Calculated properties

[PtCl₅(OH)]²⁻(aq) (octahedral, singlet) was studied in B3LYP-D4/C-PCM with 12 explicit outer waters, where its average first-shell Pt–Cl distance equals 2.367 Å, its mean Pt–O(hydroxido) bond length equals 2.029 Å, its number of solute–H···OH₂ hydrogen bonds to the outer waters equals 0.00 and its number of hydrogen bonds accepted from outer-sphere water molecules equals 6.